Computed values

Zr3TiN2 (Amm2, #38), neutral V(Zr) defect (site 1 of 2), pure-element reservoirs, 24-atom supercell / RPBE (remark: doubtful: it includes the strain energy of another functional's geometry) / defect formation enthalpy ΔHf 3.17 eV
Ga4PAs3 (Cm, #8), (010) face, thickness t = 10.1 Å / DFT-LDA / ionization potential 5.15 eV
Si4C (I-4m2, #119), (100) face, thickness t = 3.5 Å / DFT (PBEsol) / surface formation energy 1.02 J/m^2
AuAlGa (F-43m, #216), (110) face, thickness t = 4.3 Å / PBEsol+D3(BJ) / WF 4.54 eV
GaP (R-3m, #166), neutral V(P) defect, in-plane strain: +0.75% biaxial, plane: (0001), cell size: 28 atoms, μ_P at the P-rich limit / PET-OMat-S (machine-learned potential) / defect formation enthalpy ΔHf 2.33 eV
GaAlN2 (P3m1), (11-20) surface, 6.3 Å film / DFT-LDA / electron affinity χ 3.86 eV
Al3P2As (I-4m2, #119), (100) face, thickness t = 3.9 Å / vdW-DF-C09 / calculated direct gap Eg,dir 2.238 eV
NaInSe2 (R-3m, #166), (11-20) face, thickness t = 7.9 Å / DFT (PBEsol) / ionization potential 5.46 eV
Mg2InGa3O8 (R-3m), neutral O interstitial, 28-atom cell, from the pure elements / r2SCAN meta-GGA (remark: doubtful: it includes the strain energy of another functional's geometry) / defect formation enthalpy ΔHf 1.96 eV
NbMoS4 (C2/m, #12), two-dimensional crystal, 1 monolayer / DFT-LDA / formation energy -1.17 eV/atom
CaGa2 (P6_3/mmc, #194), (10-10) face, thickness t = 11.7 Å / DFT (PBE) (remark: doubtful: the cells may differ in a second way, such as a distortion that only some of them made, so their differences needn't come from the stated change) / density of states N(E) averaged over approximately EF ± 0.2 eV 0.649 states/eV per atom
3R-MoS2 (R3m), sheet, 2 layers / rev-vdW-DF2 (remark: doubtful) / electron affinity χ 4.46 eV [lab value: MoS2 (P63/mmc): electron affinity = 4 eV]
Na2NiO2 (Immm, #71), neutral V(Ni) defect, pure-element reservoirs, 35-atom supercell / r2SCAN meta-GGA / defect formation enthalpy ΔHf 3.26 eV
IrCuAl4 (R-3m, #166) / DFT (PBEsol) / density of states N(E) averaged over approximately EF ± 0.4 eV 0.366 states/eV per atom
Sn2Ge3 (C2/m, #12), (100) face, d_slab = 18.7 Å, hydrogen termination / vdW-DF-C09 (remark: doubtful) / density of states N(E) averaged over approximately EF ± 0.2 eV 0.026 states/eV per atom
SnGeSTe (R3m, #160), (11-20) face, thickness t = 8.2 Å / DFT (PBEsol) / average nearest-neighbor distance ⟨dNN⟩ 2.575 Å / separation of the film's two opposite outermost atomic planes 6.367 Å / shortest interatomic distance d_min 2.436 Å